Formula & Space group & Method & Theoretical band gap [eV] \\
\hline
monoclinic Ag$_8$Cd$_3$MnSn$_4$Te$_{12}$S$_4$ & Pm, No. 6 & HSE06 & 0.7 \\
monoclinic Mg$_{16}$Zr$_7$SbO$_{32}$ & P2/m, No. 10 & HSE06 & 2.3 \\
trigonal Sr$_2$CaF$_6$ & P3$_1$12, No. 151 & HSE06 & 9.2 \\
monoclinic Ba$_2$Y$_2$Si$_2$O$_9$ & P2$_1$/c, No. 14 & G0W0 with spin-orbit coupling & 7.0 \\
tetragonal Cs$_2$Li$_2$ZrS$_4$ & P4$_2$/mcm, No. 132 & HSE06 & 4.0 \\
rhombohedral ZnAlSbSe & R3m, No. 160 & HSE06+D3 & 1.0 \\
rhombohedral Y$_3$BiO$_6$ & R-3, No. 148 & DD-RSH-CAM with spin-orbit coupling & 5.0 \\
defect chalcopyrite CoGa$_2$S$_4$ & - & HSE06 & 3.1 \\
triclinic Ca$_6$La$_6$AuGa$_{17}$O$_6$S$_{36}$ & P1, No. 1 & HSE06 & 1.3 \\
BaThB$_2$O$_6$ & R$\bar{3}$ & HSE06 & 6.1 \\
tetragonal Si$_{39}$C$_{41}$ & I-4m2, No. 119 & DD-r2SCANH & 1.5 \\
okayamalite (Ca$_2$SiB$_2$O$_7$) & - & HSE06 & 7.7 \\